First-principles data

Q: What does PBEsol ΔSCF on r²SCAN+rVV10 geometries give for a surface Hf atom (bonded to 6 O, and to F of the adsorbate; 1.1 Å below the adsorbate-free surface's top heavy atom) beside reacted BF3 (split into BF2 (on Hf and O) and F (on Hf)) on bare m-HfO₂(001) surface (surface concentration Γ = 0.95 nm⁻²) (remark: its lab check passed, but had no case like this; the surface is metastable, as it has a lower form; other products may be lower; less sure for a transition metal in a compound)?
A: The core-level Hf 4f7/2 binding-energy shift (relative to the substrate's own line) is 0.04 eV.